DFT results

zinc-blende GaP (F-43m), H–Si complex (H_i–Si_Ga), charge +1, spin 1/2, about C3v symmetry, nucleus: P with 1 Si at 2.24 Å and 3 Ga at 2.38 to 2.41 Å, 4.31 Å from the atom with the most spin, mean of 3 alike by r2SCAN on HSE06 geometries (remark: this charge is never the stable one; the isotropic part lacks core polarization) => A_iso(³¹P) 11.6 MHz, dipolar ³¹P hyperfine coupling T (A∥ = A_iso + 2T) 6.92 MHz